Computed values

Crystal & Symmetry & Case & Functional & Mean density of states in a window of roughly ±0.4 eV centred on E$_F$ [states/eV per atom] \\
\hline
Li3Al2 & R-3m & Pb substituting for Al, 1 in 14 & DFT (PBE) & 0.186 \\